First-principles data

[r²SCAN+rVV10] one aluminum atom on an unsupported 1T-phase TiS2 monolayer with one sulfur vacancy on the upper side, TS for passing through the sheet: deformation energy of the sheet = 2.90 eV
[ωB97M-V/SMD//B3LYP-D4] Ge-Ge bond breaking by HF in aqueous germanium etching (cluster model Ge(GeH3)2(OH)-GeH3), 3 more waters included explicitly, 1 mol dm⁻³ etchant, proceeds directly with no adduct (remark: this method missed its lab check): Gibbs energy change ΔG for forming the prereaction complex from the separated reactants at 25 °C = 15.9 kJ mol⁻¹, Gibbs energy of the first transition state relative to the separated reactants (Ge-F forms, Ge-Ge breaks and 2 H transfers, 25 °C) = 135.7 kJ/mol, Gibbs free energy of the intermediate (bond cleaved, new group on the central atom) relative to the separated reactants at 25 °C = 130.1 kJ mol⁻¹, G(product complex) − G(separated reactants) at 25 °C = 2.7 kJ mol⁻¹
[DFT-r2SCAN] Σ3 (110) twist grain boundary in fcc Ag (remark: not checked against measurements; a lower structure may exist): reversible work of separation into plain, relaxed crystal faces = 1.68 J m-2
[PBE0-D3(BJ)] gas-phase reaction Al2Me6 → 2 AlMe3: heat of dissociation at 298 K = 97.3 kJ mol⁻¹, reaction entropy at a temperature of 298 K and a pressure of 1 bar = 202 J/(mol K)
[ωB97M-V/C-PCM//B3LYP-D4] oxidative attack of H2O2 on the Ge–Si bond of the GeH2(OH)–SiH3 cluster model of SiGe in water, 3 extra explicit H2O, [etchant] = 1 M, multistep oxidation pathway (remark: this method missed its lab check; ωB97M-V's barriers for Ge and SiGe are far above those from measured etch rates): activation free energy at 25 °C (largest rise from the reactants or any earlier minimum) = 89.0 kJ mol⁻¹, base-10 logarithm of the per-bond Eyring rate in s⁻¹ at 25 °C and an etchant concentration of 1 mol L⁻¹ = -2.8
[DFT-HSE06] B-doped wurtzite AlN with B on 8.33% of cation sites, filling adjacent (0001) planes one after another, Al44B4N48 supercell, zero stress: ε11^S (static, ⊥ c) = 8.26, κ33 (static, fixed strain) = 9.36
[DFT-r2SCAN] α-quartz SiO2 (P3221), C on Si's site next to Ge on Si's site, charge 0: Bader atomic charge at a single O site (distance to defect centre: 4.3 Å) = -1.63 e, Bader atomic charge at a single Si site (distance to defect centre: 4.4 Å) = 3.25 e
[r²SCAN with semicore states] amorphous In-Ga-Zn oxide (In:Ga:Zn = 2:1:2), O atom (bonded to 1 Ga and 3 Zn at 1.84 to 2.04 Å), defect-free, quenched sample 3 (remark: such values missed their lab check; a learned potential made the glass; the sign means little, as η is near 1): ¹⁷O QCC (C_Q) = 2.16 MHz
[HSE06 on r²SCAN geometries] In2O3 (amorphous), O atom (bonded to 3 In; 3.83 Å from the defect) at interstitial H (charge -1; as a hydroxyl; nearest metals In at 2.6 Å, In at 2.7 Å, In at 2.8 Å, In at 2.8 Å and In at 3.1 Å) (remark: such values missed their lab check; a learned potential made the glass; it may ionize in a larger cell; metals trap two of the electrons, and in HSE06 such forms are almost never as stable as charge +1; includes a lasting rearrangement of the glass): ¹⁷O QCC (C_Q) = 4.96 MHz
[vdW-DF2] MeSO3H adsorbed on bare Co(0001), molecularly adsorbed at 1.19 per nm² (remark: at best metastable, as a reacted form is lower in r2SCAN+rVV10): min. d(O–Co), adsorbate O to surface Co = 2.31 angstrom
[rev-vdW-DF2] CH2NH on Al/Ni-terminated NiAl(110) (remark: this method missed its lab check on binding energies): adsorption free energy in the harmonic approximation at 200 °C and 10 Pa = 0.17 eV, adsorption free energy in the harmonic approximation at 300 °C and 10 Pa = 0.44 eV, adsorption free energy in the harmonic approximation at 400 °C and 10 Pa = 0.71 eV
[PBEsol on rescaled r²SCAN geometries] cobalt disilicide (CoSi2) (No. 225), free-standing 0.71 nm thick (100) film, 5 atomic planes, Si termination on each side, ordered N adsorption on the top surface at 7.1 atoms nm⁻²: DOS at EF per conductor atom = 0.374 states/(eV atom)